Computed values

formula & symmetry & case & theory & r$_{min}$(Ir–Te), charge state q = 0 [angstrom] & Δr(Ir) from the lattice site, q = 0 [angstrom] \\
\hline
monoclinic BiSbTe$_{3}$ & P2/m, no. 10 & Ir substitutional on Sb ($\mathrm{Ir_{Sb}}$), an ordered alloy & HSE06 & 2.68 & 0.26 \\